Formula	Symmetry	Functional	Remark	Lowest zone-centre optic mode frequency (negative when imaginary) [cm-1]
CoAgAl	I4mm	DFT (PBEsol)	-	139.2
TiMn2Pt3	Cmmm	r2SCAN meta-GGA	not the ground state; doubtful	73.78
ZrSnTe4	Cmc21	PET-MAD-S 1.6+D3(BJ) (machine-learned potential)	-	32.27
Ca2Mn2P2N	C2/m	MACE-MPA-0 (machine-learned potential)	-	118.4
Fe4Pt5	I4/mmm	DFT (PBEsol)	-	73.75
TaRuCo	P63/mmc	DFT (PBEsol)	-	90.03
Ti3VC2N2	Cm	MACE-MPA-0 (machine-learned potential)	-	146.2
Sc2Ir6B	Fm-3m	DFT (PBEsol)	-	111.3
IrRh4	R-3m	DFT (PBEsol)	-	81.21
W2Fe3Si	P63/mmc	DFT (PBEsol)	-	94.77
Mn4AlC2As	P-6m2	MACE-MPA-0 (machine-learned potential)	-	58.71
VIr8	I4/mmm	DFT (PBEsol)	-	113.5
Ti4PdS8	I-4m2	MACE-MPA-0 (machine-learned potential)	-	33.35
PdZrWSe6	Cm	rVV10	-	49.23
Sc3Pd2	P4/mmm	SevenNet-0 (machine-learned potential)	-	30.95
ordered SnS0.2Te0.8	R-3m	PET-MAD-S 1.6 (machine-learned potential)	-	-49.89